1. bridgmanite (MgSiO3) in Pnma: DFT-r2SCAN isochoric specific heat at 298 K 0.800 J/(g K)
2. monoclinic KRb3Cs2I6 in C2/m: r2SCAN+rVV10 isochoric specific heat at 298 K 0.224 J/(g K)
3. AgCuF6 in P312: DFT-r2SCAN isochoric specific heat at 298 K 0.586 J/(g K)
4. sarcopside-type Co3P2O8 in P2_1/c: r2SCAN+U isochoric specific heat at 298 K 0.600 J/(g K)
5. monoclinic TaLi5O5 in C2/m: DFT-r2SCAN isochoric specific heat at 298 K 0.685 J/(g K)
6. TlSbH2Cl8 in P-1: r2SCAN+rVV10 isochoric specific heat at 298 K 0.427 J/(g K)
7. monoclinic Pd3Mg2O8 in C2/m: DFT-r2SCAN isochoric specific heat at 298 K 0.471 J/(g K)
8. triclinic Y2CoS2O14Te2 in P-1: r2SCAN+U isochoric specific heat at 298 K 0.473 J/(g K)
9. triclinic TiAgF6 in P-1: DFT-r2SCAN isochoric specific heat at 298 K 0.621 J/(g K)
10. KCdAs in P4/nmm: r2SCAN+rVV10 isochoric specific heat at 298 K 0.321 J/(g K)
11. rhombohedral InCdPS in R3m: r2SCAN+rVV10 isochoric specific heat at 298 K 0.314 J/(g K)
12. SrAl4O7 in Pmn21: DFT-r2SCAN isochoric specific heat at 298 K 0.650 J/(g K)